First-principles data

[DD-PBE0] an interstitial N2 molecule in amorphous In-Ga-Zn oxide (In:Ga:Zn = 4:1:1) (remark: a learned potential made the glass; not checked against measurements; a lower hop is often missed; one hop doesn't show how mobile it is): spread (1σ) over sites adjacent to voids in the lowest barrier for an elementary N2 diffusion step at charge 0 = 0.70 eV
[HSE06] O2 as a molecular interstitial in an amorphous oxide with cation composition In:Ga = 1:2 (remark: a learned potential made the glass; not checked against measurements; it may sooner change its charge at most sites; a lower hop is often missed; one hop doesn't show how mobile it is; the sites that gave a value needn't be typical): spread (1σ) over sites adjacent to voids in the lowest barrier for an elementary O2 diffusion step at charge 0 = 0.90 eV
[r2SCAN] an interstitial N2 molecule in amorphous Ga-Zn oxide (Ga:Zn = 5:1) (remark: a learned potential made the glass; not checked against measurements; a lower hop is often missed; one hop doesn't show how mobile it is): spread (1σ) over sites adjacent to voids in the lowest barrier for an elementary N2 diffusion step at charge 0 = 0.89 eV